First-principles data

With r2SCAN+D3(BJ), we obtain for Hf4ZrS2Se8 [P3m1] a hole eff. mass (directional harmonic avg.) of 0.295 m₀. With PET-MAD-S 1.6 (machine-learned potential), we obtain for TaNb<sub>3</sub>VN<sub>5</sub> [R3m] a VRH shear modulus G of 86.81 GPa, an E<sub>Hill</sub> of 233.4 GPa, a single-crystal elastic constant C11 of 342.4 GPa, a single-crystal elastic constant C12 of 173.5 GPa, a single-crystal elastic constant C13 of 221.9 GPa and a single-crystal elastic constant C33 of 332.1 GPa.